According to optB88-vdW, Pd substituting for Cu in NbCuAl2 (P4/mmm) (1 in 8) (remark: doubtful: it includes the strain energy of another functional's geometry) has an energy of substitution of -0.76 eV.